* Ba3EuH4Cl4 [I4mm, tetragonal]: DFT (PBEsol) net spin moment 0.58 Bohr magnetons per atom
* Sc2V2O7 [C2/m]: mTASK net spin moment 0.18 Bohr magnetons per atom
* KVH2Cl2 [P4/mmm]: DFT (PBEsol) net spin moment 0.33 Bohr magnetons per atom
* UCoP2(100) surface [P4/nmm, tetragonal], 5.5 Å film: r2SCAN meta-GGA (remark: doubtful: the cell isn't fully relaxed) net spin moment 0.90 Bohr magnetons per atom
* TiMn2O6(10-10) surface [P-31m, trigonal], 4.1 Å film: r2SCAN meta-GGA (remark: not the ground state) net spin moment 0.67 Bohr magnetons per atom
* CmCl3 [P63/m]: r2SCAN meta-GGA net spin moment 1.75 Bohr magnetons per atom
* Sc2TiZn6 [P6/mmm, hexagonal]: optB88-vdW net spin moment 0.09 Bohr magnetons per atom
* FeSn, (10-11)-oriented slab, about 8 Å thick, with In for the outermost Sn: DFT (PBEsol) net spin moment 1.03 Bohr magnetons per atom
* YCrO4(110) surface [I41/amd, tetragonal], 7.5 Å film: DFT (PBEsol) net spin moment 0.17 Bohr magnetons per atom
* MoFe4(110) surface [I4/m, tetragonal], 13.5 Å film: r2SCAN meta-GGA (remark: doubtful) net spin moment 1.94 Bohr magnetons per atom
* TaFe4Al3(110) surface [P4/mmm, tetragonal], 10.3 Å film: r2SCAN meta-GGA (remark: doubtful) net spin moment 0.69 Bohr magnetons per atom
* Ir3Co4 [R-3m, rhombohedral]: DFT (PBEsol) net spin moment 0.96 Bohr magnetons per atom
* NiAlS2 [I-42d], (110) surface, 3.7 Å film: HSEsol net spin moment 0.25 Bohr magnetons per atom
* DyFe4Si2 [P42/mnm, tetragonal]: DFT (PBEsol) net spin moment 1.21 Bohr magnetons per atom
* NdScGe(001) surface [I4/mmm, tetragonal], 7.9 Å film: DFT (PBEsol) net spin moment 1.28 Bohr magnetons per atom
* Ag2Cu3F8 [C2/m]: HSE12s net spin moment 0.23 Bohr magnetons per atom